Relaxed structures from a DFT study of Re on Zn's site in MgZnSe2 (P-4m2)

They can include metastable forms and reference structures, such as a clean host or a free molecule. Learned potentials proposed many of the starting structures, and made any amorphous part.

A periodic cell (Mg12ReSe24Zn11, charge +3, atomic moments summing to 1.7 μB), relaxed in r2SCAN+rVV10 with forces of up to 0.11 eV/Å left:
48
Lattice="-4.0806 -8.1612 -5.8158 4.0806 -8.1612 5.8158 -8.1612 4.0806 5.8158" pbc="T T T"
Re -2.052 -6.118 -2.903
Zn -6.282 -6.113 -2.758
Se -2.056 -8.113 -1.636
Se -2.054 -4.129 -1.624
Se -2.046 -12.251 -1.513
Se -6.119 -8.187 -1.536
Se -6.103 -4.037 -1.518
Mg -8.18 -4.145 -0.058
Mg -4.172 -8.143 0.062
Mg -4.162 -4.121 0.086
Se -4.058 -10.198 1.503
Se -0.029 -10.212 1.529
Se -8.139 -6.109 1.52
Se -4.09 -2.044 1.514
Se -0.053 -2.04 1.518
Se 0.057 -14.282 1.61
Se -4.055 -6.137 1.56
Se -0.016 -6.13 1.568
Se -8.231 -2.027 1.632
Zn -10.21 -6.302 2.748
Zn -6.118 -10.195 2.837
Zn -2.072 -10.158 2.911
Zn -6.103 -6.144 2.907
Zn -2.079 -2.083 2.933
Zn -2.039 -6.129 2.967
Zn -5.954 -2.044 3.074
Se -6.095 -12.213 4.245
Se -6.113 -8.187 4.255
Se -2.035 -8.175 4.325
Se 2.04 -8.146 4.315
Se -6.144 -4.115 4.294
Se -2.058 -4.088 4.306
Se -6.131 0.038 4.285
Mg -8.128 -8.074 5.733
Mg -8.111 3.99 5.73
Mg -0.004 -8.157 5.831
Mg -4.105 -8.066 5.75
Mg -4.086 -4.073 5.82
Mg -0.02 -4.06 5.805
Mg -4.082 -0.007 5.817
Mg -8.1 -4.055 5.877
Mg -8.087 -0.04 5.876
Se 0.034 -6.104 7.317
Se -4.092 -2.037 7.329
Se -4.045 -6.123 7.352
Zn -6.112 -5.937 8.581
Zn -1.989 -6.095 8.706
Zn -6.101 -2.039 8.709

A periodic cell (Mg12ReSe24Zn11, charge +1), relaxed in r2SCAN+rVV10 with forces of up to 0.20 eV/Å left:
48
Lattice="-4.0806 -8.1612 -5.8158 4.0806 -8.1612 5.8158 -8.1612 4.0806 5.8158" pbc="T T T"
Zn -6.163 -6.119 -2.864
Re -2.044 -6.118 -2.903
Se -2.05 -8.148 -1.558
Se -2.048 -4.09 -1.553
Se -2.04 -12.239 -1.523
Se -6.133 -8.171 -1.532
Se -6.125 -4.063 -1.524
Mg -4.129 -8.155 0.018
Mg -8.168 -4.114 -0.015
Mg -4.122 -4.094 0.027
Se 0.017 -14.275 1.54
Se -4.072 -10.198 1.515
Se -0.017 -10.192 1.521
Se -8.154 -6.124 1.529
Se -4.075 -6.127 1.532
Se -0.005 -6.122 1.539
Se -4.089 -2.042 1.518
Se -0.027 -2.045 1.518
Se -8.177 -2.036 1.556
Zn -6.116 -10.203 2.889
Zn -2.054 -10.185 2.907
Zn -10.211 -6.172 2.853
Zn -6.113 -6.129 2.909
Zn -2.042 -6.125 2.921
Zn -2.058 -2.054 2.913
Zn -6.07 -2.041 2.962
Se -6.111 -12.236 4.28
Se -6.112 -8.17 4.281
Se -2.039 -8.167 4.3
Se 2.038 -8.16 4.299
Se -6.118 -4.093 4.293
Se -2.043 -4.083 4.287
Se -6.116 0.013 4.292
Mg -0.003 -8.158 5.821
Mg -8.148 -8.116 5.785
Mg -4.083 -8.118 5.799
Mg -8.131 -4.065 5.832
Mg -4.073 -4.075 5.82
Mg -0.006 -4.073 5.809
Mg -8.128 -0.014 5.835
Mg -4.081 -0.008 5.825
Mg -8.146 4.044 5.785
Se -4.068 -6.113 7.35
Se 0.016 -6.113 7.335
Se -4.084 -2.042 7.348
Zn -6.124 -6.067 8.676
Zn -2.021 -6.115 8.719
Zn -6.116 -2.04 8.724

A periodic cell (Mg12ReSe24Zn11, charge +1, atomic moments summing to 1.6 μB), relaxed in r2SCAN+rVV10 with forces of up to 0.24 eV/Å left:
48
Lattice="-4.0806 -8.1612 -5.8158 4.0806 -8.1612 5.8158 -8.1612 4.0806 5.8158" pbc="T T T"
Zn -6.112 -6.137 -2.903
Re -2.06 -6.096 -2.903
Se -2.044 -12.22 -1.535
Se -6.118 -8.154 -1.515
Se -2.035 -8.101 -1.483
Se -6.081 -4.089 -1.54
Se -2.021 -4.11 -1.446
Mg -8.165 -4.126 -0.089
Mg -4.13 -8.138 0.063
Mg 0.039 -8.145 0.088
Mg -4.123 -4.091 0.079
Mg 0.063 -4.08 0.097
Se 0.039 -14.303 1.452
Se -4.058 -10.207 1.515
Se 0.008 -10.235 1.532
Se -8.178 -6.096 1.512
Se -8.218 -2.055 1.483
Se -4.107 -2.032 1.55
Se -4.082 -6.118 1.575
Se -0.004 -6.116 1.588
Se -0.024 -2.003 1.551
Zn -6.12 -10.2 2.854
Zn -2.037 -10.202 2.905
Zn -10.206 -6.104 2.89
Zn -6.147 -6.098 2.904
Zn -6.139 -2.034 2.938
Zn -2.065 -2.042 2.938
Zn -2.045 -6.122 2.958
Se -6.109 -12.245 4.221
Se -6.122 -8.162 4.234
Se -2.026 -8.184 4.3
Se 2.038 -8.181 4.28
Se -6.159 -4.074 4.297
Se -2.055 -4.076 4.309
Se -6.147 0.015 4.284
Mg -8.141 -8.121 5.742
Mg -4.1 -8.126 5.747
Mg 0.011 -8.171 5.822
Mg -4.103 -4.084 5.816
Mg -0.002 -4.08 5.808
Mg -4.097 0.01 5.808
Se -4.077 -6.143 7.33
Se 0.039 -6.124 7.324
Se -4.091 -2.035 7.325
Zn -6.106 -6.13 8.708
Zn -2.016 -6.132 8.683
Zn -6.097 -2.038 8.735
Mg -4.051 -4.145 11.544

A periodic cell (Mg12ReSe24Zn11, charge -3, atomic moments summing to 1.9 μB), relaxed in r2SCAN+rVV10 with forces of up to 0.23 eV/Å left:
48
Lattice="-4.0806 -8.1612 -5.8158 4.0806 -8.1612 5.8158 -8.1612 4.0806 5.8158" pbc="T T T"
Zn -1.966 -10.245 -2.8
Zn -6.433 -6.037 -2.606
Se -2.002 -8.054 -1.698
Se -2.085 -4.15 -1.689
Se -1.815 -12.278 -1.417
Se -6.159 -8.212 -1.432
Se -6.391 -3.985 -1.317
Mg -0.055 -8.184 -0.053
Mg -3.962 -8.138 -0.1
Mg -4.1 -4.048 -0.142
Mg -3.925 -12.293 -0.01
Mg -0.13 -4.091 -0.046
Mg -8.188 -8.124 0.084
Mg -11.794 -3.847 0.274
Mg -8.792 -3.804 0.267
Se -4.037 -10.197 1.434
Se -3.985 -6.072 1.43
Se 0.039 -6.142 1.54
Se -8.18 -6.03 1.462
Se -3.962 -2.066 1.534
Se 0.089 -2.063 1.517
Se -0.036 -10.172 1.562
Se -7.722 -2.011 1.649
Se -0.51 -14.239 1.681
Re -10.24 -2.01 1.97
Zn -6.08 -6.032 2.708
Zn -6.124 -10.208 2.773
Zn -2.005 -6.206 2.943
Zn -1.921 -2.035 2.882
Zn -2.076 -10.204 2.98
Zn 2.016 -10.138 2.998
Zn 2.077 -6.138 3.015
Zn -5.852 -2.044 3.118
Se -6.196 -12.303 4.02
Se -6.133 -8.088 3.98
Se -6.05 -4.154 4.332
Se -1.936 -4.101 4.294
Se -2.175 -8.17 4.393
Se 2.171 -8.14 4.428
Se -6.12 0.047 4.363
Mg -0.001 -8.193 5.771
Mg -3.994 -4.159 5.81
Mg -4.64 -8.41 6.024
Mg -7.632 -8.334 6.098
Se -4.191 -6.19 7.269
Se -0.081 -6.176 7.33
Se -4.136 -2.083 7.27
Zn -2.164 -6.207 8.587

A periodic cell (Mg12ReSe24Zn11, charge +5), relaxed in r2SCAN+rVV10 with forces of up to 0.46 eV/Å left:
48
Lattice="-4.0806 -8.1612 -5.8158 4.0806 -8.1612 5.8158 -8.1612 4.0806 5.8158" pbc="T T T"
Re -2.047 -6.118 -2.914
Zn -6.444 -6.103 -2.694
Se -2.021 -8.055 -1.681
Se -6.108 -8.18 -1.573
Se -2.081 -4.219 -1.637
Se -2.058 -12.255 -1.517
Se -6.079 -4.026 -1.549
Mg -8.166 -4.161 -0.125
Mg -8.157 -8.144 -0.026
Mg -4.223 -8.132 0.084
Mg -4.257 -4.12 0.175
Se -4.044 -10.191 1.477
Se -8.13 -6.073 1.512
Se -4.064 -2.022 1.518
Se -0.041 -2.024 1.53
Se 0.139 -14.303 1.635
Se -0.037 -10.228 1.55
Se -4.029 -6.15 1.582
Se -0.026 -6.127 1.577
Se -8.314 -1.982 1.655
Zn -10.193 -6.436 2.666
Zn -6.125 -10.18 2.758
Zn -2.102 -10.131 2.905
Zn -6.094 -6.138 2.892
Zn -2.071 -2.108 2.934
Zn -2.017 -6.124 2.994
Zn -5.799 -2.021 3.161
Se -6.075 -12.169 4.202
Se -6.111 -8.2 4.215
Se -2.016 -8.18 4.324
Se 2.041 -8.096 4.32
Se -6.164 -4.105 4.269
Se -2.076 -4.088 4.306
Se -6.147 0.072 4.264
Mg -8.123 -7.995 5.657
Mg -4.1 -7.963 5.661
Mg -0.002 -8.146 5.834
Mg -4.098 -4.067 5.817
Mg -0.038 -4.047 5.789
Mg -8.047 -4.058 5.932
Mg -8.034 -0.038 5.924
Se 0.008 -6.089 7.299
Se -4.112 -2.014 7.298
Se -4.074 -6.126 7.377
Zn -6.133 -5.756 8.51
Zn -1.991 -6.061 8.683
Zn -6.093 -2.016 8.695
Mg -4.007 -4.254 11.457

A periodic cell (Mg12ReSe24Zn11, charge -2, atomic moments summing to 2.5 μB), relaxed in r2SCAN+rVV10 with forces of up to 0.20 eV/Å left:
48
Lattice="-4.0806 -8.1612 -5.8158 4.0806 -8.1612 5.8158 -8.1612 4.0806 5.8158" pbc="T T T"
Zn -1.994 -10.252 -2.817
Zn -6.437 -6.023 -2.612
Se -2.017 -8.074 -1.697
Se -2.114 -4.18 -1.645
Se -1.891 -12.299 -1.454
Se -6.161 -8.191 -1.444
Se -6.396 -3.981 -1.302
Mg -0.061 -8.172 -0.054
Mg -3.987 -8.13 -0.095
Mg -4.127 -4.057 -0.092
Mg -3.978 -12.28 -0.001
Mg -0.128 -4.085 -0.045
Mg -8.193 -8.124 0.07
Mg -11.805 -3.877 0.286
Mg -8.742 -3.852 0.297
Se -4.037 -10.185 1.453
Se -0.015 -10.191 1.536
Se -8.158 -6.069 1.52
Se -4.026 -6.099 1.47
Se 0.048 -6.138 1.523
Se -3.987 -2.058 1.544
Se 0.068 -2.068 1.525
Se -7.831 -1.898 1.586
Se -0.513 -14.215 1.653
Re -10.291 -2.129 2.11
Zn -6.107 -10.239 2.812
Zn -6.085 -6.095 2.813
Zn -2.052 -10.261 2.944
Zn -1.997 -6.138 2.888
Zn -1.941 -2.025 2.898
Zn 2.007 -10.186 3.016
Zn 2.073 -6.189 2.992
Zn -5.929 -2.027 3.056
Se -6.174 -12.319 4.068
Se -6.086 -8.162 4.153
Se -2.002 -8.157 4.29
Se -6.085 -4.124 4.312
Se -1.969 -4.091 4.294
Se 2.209 -8.175 4.415
Se -6.133 0.039 4.355
Mg -4.132 -8.213 5.77
Mg 0.084 -8.182 5.804
Mg -4.03 -4.113 5.808
Mg -7.902 -8.285 5.964
Se -4.195 -6.161 7.272
Se -0.09 -6.159 7.336
Se -4.107 -2.061 7.301
Zn -2.165 -6.209 8.605

A periodic cell (Mg12ReSe24Zn11, atomic moments summing to 0.8 μB), relaxed in r2SCAN+rVV10 with forces of up to 0.21 eV/Å left:
48
Lattice="-4.0806 -8.1612 -5.8158 4.0806 -8.1612 5.8158 -8.1612 4.0806 5.8158" pbc="T T T"
Mg -4.097 -8.154 -5.79
Zn -6.236 -6.124 -2.882
Se -2.079 -8.146 -1.567
Se -2.071 -4.087 -1.575
Se -2.039 -12.251 -1.515
Se -6.155 -8.18 -1.53
Se -6.151 -4.063 -1.537
Mg -0.006 -12.243 0.022
Mg -8.162 -8.163 0.03
Mg -4.118 -8.153 -0.017
Mg -8.153 -4.086 0.018
Mg -4.109 -4.11 -0.027
Se -4.096 -10.192 1.518
Se -0.022 -10.176 1.504
Se -8.144 -6.122 1.544
Se -4.081 -6.129 1.526
Se 0.003 -6.122 1.513
Se -4.013 -2.059 1.488
Se 0.012 -2.061 1.508
Se -7.99 -2.03 1.539
Se -0.104 -14.277 1.595
Re -10.146 -2.038 2.796
Zn -6.117 -10.202 2.926
Zn -2.053 -10.189 2.892
Zn 2.014 -10.167 2.901
Zn -10.2 -6.141 2.905
Zn -6.108 -6.129 2.927
Zn -2.032 -6.121 2.896
Zn 2.039 -6.121 2.906
Zn -2.009 -2.055 2.9
Zn -5.973 -2.04 2.943
Se -6.127 -12.23 4.325
Se -6.114 -8.169 4.321
Se -2.039 -8.158 4.279
Se 2.033 -8.146 4.303
Se -6.093 -4.087 4.303
Se -2.037 -4.088 4.283
Se -6.102 0.007 4.303
Mg -0.013 -8.16 5.816
Mg -4.056 -8.141 5.823
Mg -8.17 -4.062 5.775
Mg -4.061 -4.081 5.83
Mg -0.006 -4.074 5.815
Mg -8.172 -0.016 5.781
Se -0.068 -6.115 7.333
Se -4.095 -6.112 7.356
Se -4.074 -2.045 7.359
Zn -2.073 -6.109 8.749

A periodic cell (Mg12ReSe24Zn11, atomic moments summing to 2.4 μB), relaxed in r2SCAN+rVV10 with forces of up to 0.18 eV/Å left:
48
Lattice="-4.0806 -8.1612 -5.8158 4.0806 -8.1612 5.8158 -8.1612 4.0806 5.8158" pbc="T T T"
Zn -2.031 -10.155 -2.881
Zn -6.199 -6.136 -2.903
Se -2.049 -12.226 -1.537
Se -6.135 -8.169 -1.519
Se -2.053 -8.108 -1.481
Se -6.114 -4.087 -1.538
Se -2.017 -4.119 -1.494
Mg -8.16 -8.146 0.026
Mg -4.113 -8.142 0.023
Mg 0.017 -8.145 0.024
Mg -8.155 -4.074 -0.022
Mg -4.09 -4.107 0.006
Se -0.12 -14.298 1.476
Se -4.076 -10.202 1.518
Se -0.011 -10.217 1.512
Se -8.158 -6.091 1.535
Se -4.034 -2.053 1.513
Se -8.05 -2.019 1.493
Se 0.019 -2.024 1.53
Se -4.088 -6.118 1.553
Se 0.006 -6.118 1.55
Re -10.216 -2.035 2.819
Zn -6.116 -10.205 2.893
Zn -2.042 -10.203 2.901
Zn 2.018 -10.234 2.916
Zn -6.126 -6.109 2.923
Zn -2.037 -6.118 2.915
Zn 2.047 -6.122 2.918
Zn -6.044 -2.032 2.925
Zn -2.015 -2.048 2.909
Se -6.121 -12.235 4.284
Se -6.121 -8.169 4.28
Se -2.028 -8.164 4.277
Se 2.021 -8.178 4.276
Se -6.115 -4.073 4.304
Se -2.043 -4.082 4.298
Se -6.107 0.009 4.303
Mg -8.166 -8.158 5.784
Mg -0.003 -8.168 5.818
Mg -4.072 -8.143 5.782
Mg -4.078 -4.086 5.832
Mg 0 -4.081 5.813
Mg -8.127 -0.006 5.849
Se -4.101 -6.134 7.346
Se -0.053 -6.123 7.33
Se -4.081 -2.039 7.347
Zn -2.069 -6.122 8.728
Mg -4.095 -4.103 11.59

A periodic cell (Mg12ReSe24Zn11, charge +2, atomic moments summing to 0.9 μB), relaxed in r2SCAN+rVV10 with forces of up to 0.11 eV/Å left:
48
Lattice="-4.0806 -8.1612 -5.8158 4.0806 -8.1612 5.8158 -8.1612 4.0806 5.8158" pbc="T T T"
Re -2.048 -6.114 -2.917
Zn -6.203 -6.114 -2.805
Se -2.053 -8.121 -1.629
Se -2.047 -4.111 -1.618
Se -2.039 -12.235 -1.528
Se -6.116 -8.182 -1.528
Se -6.106 -4.043 -1.511
Mg -4.085 -12.228 -0.009
Mg -4.138 -8.14 0.042
Mg -8.175 -4.119 -0.041
Mg -4.125 -4.109 0.059
Se -4.056 -10.194 1.503
Se -0.021 -10.203 1.509
Se -8.132 -6.112 1.511
Se -0.009 -6.125 1.549
Se -4.089 -2.045 1.52
Se -0.037 -2.036 1.505
Se 0.035 -14.275 1.592
Se -4.054 -6.13 1.55
Se -8.2 -2.029 1.615
Zn -10.199 -6.215 2.791
Zn -6.114 -10.195 2.853
Zn -2.055 -10.17 2.906
Zn -6.103 -6.133 2.907
Zn -2.06 -2.067 2.917
Zn -2.031 -6.124 2.951
Zn -6.028 -2.044 3.015
Se -6.098 -12.218 4.256
Se -6.108 -8.179 4.264
Se -2.03 -8.172 4.316
Se 2.042 -8.157 4.298
Se -6.129 -4.106 4.3
Se -2.043 -4.08 4.298
Se -6.12 0.026 4.294
Mg -8.133 -8.101 5.749
Mg 0.006 -8.156 5.831
Mg -4.093 -8.097 5.77
Mg -8.122 -4.055 5.849
Mg -4.074 -4.074 5.817
Mg -4.074 -0.009 5.819
Mg -8.112 -0.029 5.851
Se -4.043 -6.12 7.342
Se 0.037 -6.105 7.332
Se -4.085 -2.041 7.334
Zn -6.11 -6.018 8.621
Zn -1.999 -6.107 8.713
Zn -6.105 -2.037 8.716
Mg -4.042 -4.134 11.563

A periodic cell (Mg12ReSe24Zn11, charge +2, atomic moments summing to 2.6 μB), relaxed in r2SCAN+rVV10 with forces of up to 0.18 eV/Å left:
48
Lattice="-4.0806 -8.1612 -5.8158 4.0806 -8.1612 5.8158 -8.1612 4.0806 5.8158" pbc="T T T"
Zn -6.337 -6.11 -2.784
Se -2.056 -8.118 -1.631
Se -2.042 -4.118 -1.627
Se -2.042 -12.243 -1.521
Se -6.141 -8.184 -1.54
Se -6.144 -4.039 -1.517
Mg -8.143 -8.168 0.031
Mg -4.151 -8.14 0.007
Mg -8.166 -4.094 0.008
Mg -4.135 -4.126 0.013
Se -4.071 -10.183 1.497
Se -0.045 -10.184 1.498
Se -8.113 -6.111 1.538
Se -4.056 -6.135 1.531
Se -0.01 -6.131 1.529
Se -4.01 -2.06 1.48
Se -0.009 -2.062 1.487
Se -0.117 -14.28 1.634
Se -8.05 -2.017 1.66
Zn -10.192 -6.259 2.772
Re -10.207 -2.036 2.808
Zn -6.105 -10.194 2.879
Zn -2.075 -10.169 2.901
Zn -6.076 -6.147 2.93
Zn -2.032 -6.13 2.931
Zn -2.018 -2.071 2.913
Zn -5.884 -2.044 3.017
Se -6.107 -12.202 4.308
Se -6.105 -8.186 4.307
Se -2.04 -8.171 4.304
Se 2.031 -8.154 4.298
Se -6.081 -4.101 4.295
Se -2.034 -4.089 4.28
Se -6.078 0.023 4.289
Mg -0.012 -8.153 5.824
Mg -8.151 -8.122 5.784
Mg -4.069 -8.106 5.801
Mg -4.044 -4.069 5.828
Mg -0.015 -4.061 5.808
Mg -8.107 -4.049 5.802
Mg -8.095 -0.046 5.808
Se -0.045 -6.103 7.325
Se -4.065 -6.11 7.357
Se -4.077 -2.041 7.357
Zn -6.138 -5.974 8.587
Zn -2.037 -6.085 8.747
Zn -6.115 -2.038 8.705
Mg -4.075 -4.116 11.598

A periodic cell (Mg12ReSe24Zn11, charge +4, atomic moments summing to 0.9 μB), relaxed in r2SCAN+rVV10 with forces of up to 0.20 eV/Å left:
48
Lattice="-4.0806 -8.1612 -5.8158 4.0806 -8.1612 5.8158 -8.1612 4.0806 5.8158" pbc="T T T"
Re -2.045 -6.122 -2.908
Zn -6.327 -6.116 -2.722
Se -2.031 -8.096 -1.69
Se -2.062 -4.156 -1.668
Se -2.053 -12.25 -1.528
Se -6.103 -8.189 -1.536
Se -6.074 -4.035 -1.519
Mg -8.163 -4.158 -0.099
Mg -4.185 -8.137 0.09
Mg -4.176 -4.116 0.134
Se -4.041 -10.2 1.496
Se -0.03 -10.229 1.532
Se -8.132 -6.092 1.515
Se -4.082 -2.03 1.528
Se -0.053 -2.022 1.519
Se -4.04 -6.137 1.575
Se -0.027 -6.125 1.571
Se 0.084 -14.281 1.66
Se -8.241 -2.017 1.678
Zn -10.205 -6.355 2.704
Zn -6.114 -10.19 2.806
Zn -2.077 -10.154 2.913
Zn -6.095 -6.145 2.9
Zn -2.077 -2.091 2.938
Zn -2.03 -6.128 2.984
Zn -5.904 -2.037 3.11
Se -6.077 -12.197 4.224
Se -6.113 -8.194 4.235
Se -2.015 -8.184 4.324
Se 2.047 -8.14 4.301
Se -6.156 -4.117 4.288
Se -2.06 -4.088 4.306
Se -6.133 0.051 4.284
Mg -8.13 -8.052 5.69
Mg -4.095 -8.027 5.697
Mg 0.011 -8.151 5.834
Mg -4.086 -4.072 5.817
Mg -0.023 -4.063 5.802
Mg -4.072 -0.006 5.809
Mg -8.079 -4.058 5.911
Mg -8.065 -0.033 5.902
Se 0.041 -6.102 7.325
Se -4.097 -2.033 7.325
Se -4.046 -6.134 7.356
Zn -6.112 -5.894 8.551
Zn -1.982 -6.087 8.699
Zn -6.103 -2.034 8.7
Mg -4.016 -4.198 11.495

A periodic cell (Mg12ReSe24Zn11, charge -1, atomic moments summing to 3.4 μB), relaxed in r2SCAN+rVV10 with forces of up to 0.24 eV/Å left:
48
Lattice="-4.0806 -8.1612 -5.8158 4.0806 -8.1612 5.8158 -8.1612 4.0806 5.8158" pbc="T T T"
Mg -4.063 -8.159 -5.692
Zn -6.083 -6.103 -2.958
Re -1.705 -6.116 -2.299
Se -2.173 -8.488 -1.573
Se -6.129 -8.171 -1.571
Se -6.139 -4.042 -1.562
Se -2.17 -3.742 -1.573
Se -2 -12.234 -1.445
Mg -4.077 -12.204 0.025
Mg -4.122 -8.143 -0.003
Mg -8.145 -4.057 0.006
Mg -4.12 -4.073 -0.008
Mg 0.017 -12.2 0.126
Se -0.049 -9.968 1.384
Se -0.011 -2.236 1.367
Se -8.112 -6.131 1.497
Se -4.061 -6.107 1.54
Se -4.038 -2.031 1.517
Se 0.083 -14.262 1.621
Se -4.096 -10.166 1.562
Se -8.094 -2.033 1.555
Se 0.053 -6.104 1.711
Zn -10.24 -6.33 2.731
Zn -1.953 -2.057 2.847
Zn -1.987 -10.14 2.874
Zn -6.106 -6.116 2.948
Zn -6.041 -2.026 2.914
Zn -6.116 -10.181 2.956
Zn -2.028 -6.095 2.967
Zn 2.096 -6.094 3.03
Se -6.134 -12.215 4.341
Se -6.126 -8.142 4.345
Se -2.049 -8.143 4.333
Se -6.106 -4.063 4.298
Se -2.039 -4.038 4.322
Se -6.115 0.011 4.291
Se 2.079 -8.118 4.369
Mg -8.309 -3.672 5.587
Mg -8.307 -0.376 5.59
Mg 0.004 -8.133 5.837
Mg -4.084 -4.032 5.832
Mg -4.069 -0.007 5.79
Mg -4.081 -8.143 5.865
Se -4.073 -6.07 7.345
Se -0.021 -6.089 7.362
Se -4.074 -2.006 7.379
Zn -6.204 -5.882 8.575
Zn -2.053 -6.089 8.772

A periodic cell (Mg12ReSe24Zn11, charge -3, atomic moments summing to 1.9 μB), relaxed in r2SCAN+rVV10 with forces of up to 0.21 eV/Å left:
48
Lattice="-4.0806 -8.1612 -5.8158 4.0806 -8.1612 5.8158 -8.1612 4.0806 5.8158" pbc="T T T"
Mg -4 -8.161 -5.686
Zn -6.089 -6.099 -2.927
Re -2.099 -6.111 -1.978
Se -2.12 -8.62 -1.701
Se -2.076 -3.606 -1.705
Se -6.089 -8.204 -1.611
Se -6.122 -4.027 -1.548
Se -1.976 -12.215 -1.433
Mg -3.901 -7.595 -0.267
Mg -0.32 -7.599 -0.257
Mg -3.889 -4.567 -0.252
Mg -0.229 -4.608 -0.319
Mg -4.048 -12.101 0.064
Mg -8.095 -4 0.08
Mg 0.001 -12.201 0.198
Se -0.028 -2.297 1.279
Se -0.108 -9.903 1.353
Se -4.042 -2.227 1.404
Se -4.081 -9.973 1.469
Se -8.061 -6.179 1.462
Se 0.094 -14.276 1.672
Se -8.27 -2.064 1.717
Se -4.146 -6.095 1.825
Se 0.07 -6.088 1.799
Zn -10.241 -6.395 2.601
Zn -6.07 -2.087 2.793
Zn -1.991 -2.077 2.764
Zn -6.037 -10.147 2.922
Zn -2.049 -10.13 2.869
Zn -6.184 -6.1 3.124
Zn -2.026 -6.105 3.055
Zn 2.105 -6.089 3.083
Se -6.068 -12.209 4.327
Se -6.099 -0.041 4.26
Se -6.145 -8.18 4.441
Se -2.044 -8.177 4.417
Se 2.119 -8.121 4.39
Se -6.185 -4.004 4.395
Se -2.005 -3.996 4.352
Mg -4.021 -0.04 5.735
Mg -4.083 -3.994 5.805
Mg 0.041 -8.226 5.882
Mg -4.087 -8.233 5.975
Se -0.012 -6.082 7.321
Se -4.036 -6.032 7.305
Se -4.057 -1.996 7.402
Zn -6.225 -5.789 8.461
Zn -2.023 -6.112 8.776

A periodic cell (Mg12ReSe24Zn11, charge -2, atomic moments summing to 2.5 μB), relaxed in r2SCAN+rVV10 with forces of up to 0.20 eV/Å left:
48
Lattice="-4.0806 -8.1612 -5.8158 4.0806 -8.1612 5.8158 -8.1612 4.0806 5.8158" pbc="T T T"
Mg -4.035 -8.159 -5.681
Zn -6.064 -6.091 -2.95
Re -1.935 -6.115 -2.124
Se -2.164 -8.569 -1.635
Se -6.103 -8.179 -1.585
Se -2.172 -3.661 -1.635
Se -6.143 -4.032 -1.535
Se -1.975 -12.23 -1.441
Mg -0.233 -7.62 -0.305
Mg -4.035 -8.032 -0.065
Mg -4.043 -4.173 -0.061
Mg -4.055 -12.174 0.03
Mg -8.142 -3.994 0.072
Mg 0.029 -12.195 0.154
Se -0.074 -9.921 1.344
Se -0.023 -2.28 1.308
Se -4.083 -10.109 1.539
Se -8.087 -6.144 1.48
Se -4.04 -2.085 1.491
Se -4.08 -6.107 1.616
Se 0.114 -14.262 1.652
Se 0.091 -6.099 1.748
Se -8.243 -2.041 1.703
Zn -10.251 -6.367 2.662
Zn -1.943 -2.067 2.809
Zn -6.088 -2.034 2.85
Zn -1.977 -10.138 2.875
Zn -6.092 -10.169 2.953
Zn -6.121 -6.098 3.003
Zn -2.003 -6.11 2.977
Zn 2.116 -6.096 3.057
Se -6.104 -12.214 4.339
Se -6.124 -4.035 4.329
Se -2.017 -4.033 4.324
Se -6.114 -0.01 4.293
Se -2.055 -8.159 4.371
Se -6.115 -8.147 4.376
Se 2.105 -8.125 4.375
Mg -8.382 -0.503 5.498
Mg 0.025 -8.164 5.843
Mg -4.076 -4.024 5.816
Mg -4.05 -0.014 5.765
Mg -4.086 -8.216 5.938
Se -4.046 -6.062 7.326
Se -0.008 -6.087 7.346
Se -4.056 -2.004 7.38
Zn -6.216 -5.841 8.504
Zn -2.033 -6.108 8.78

A periodic cell (Mg12ReSe24Zn11, charge -1, atomic moments summing to 3.2 μB), relaxed in r2SCAN+rVV10 with forces of up to 0.16 eV/Å left:
48
Lattice="-4.0806 -8.1612 -5.8158 4.0806 -8.1612 5.8158 -8.1612 4.0806 5.8158" pbc="T T T"
Mg -4.078 -8.149 -5.788
Zn -2.027 -10.226 -2.874
Zn -6.21 -6.12 -2.904
Se -2.028 -12.271 -1.514
Se -6.126 -8.17 -1.515
Se -2.041 -8.206 -1.531
Se -6.153 -4.078 -1.516
Se -2.055 -4.036 -1.534
Mg -4.069 -12.251 0.002
Mg 0.016 -12.246 0.026
Mg -8.153 -8.156 0.016
Mg -4.06 -8.154 -0.02
Mg -0.019 -8.155 -0.025
Mg -8.186 -4.066 0.034
Mg -4.079 -4.084 -0.028
Mg -0.034 -4.085 -0.026
Se -0.167 -14.277 1.494
Se -4.092 -10.201 1.519
Se -0.022 -10.184 1.52
Se -8.142 -6.125 1.535
Se -4.071 -6.117 1.521
Se 0.006 -6.12 1.516
Se 0.033 -2.054 1.516
Se -7.983 -2.032 1.491
Se -4.012 -2.045 1.514
Re -10.193 -2.041 2.759
Zn -6.119 -10.204 2.914
Zn -2.051 -10.205 2.909
Zn 1.998 -10.173 2.949
Zn -6.106 -6.114 2.912
Zn -2.025 -6.124 2.9
Zn 2.04 -6.122 2.913
Zn -6.026 -2.034 2.914
Zn -1.989 -2.034 2.896
Se -6.132 -12.236 4.299
Se -6.117 -8.161 4.291
Se -2.05 -8.155 4.286
Se 2.036 -8.128 4.306
Se -6.098 -4.083 4.307
Se -2.026 -4.08 4.285
Se -6.112 0.005 4.315
Mg -4.092 -8.163 5.841
Mg -0.009 -8.162 5.816
Mg -4.06 -4.091 5.824
Se -0.083 -6.125 7.343
Se -4.077 -2.045 7.344
Se -4.118 -6.113 7.354
Zn -2.095 -6.124 8.742
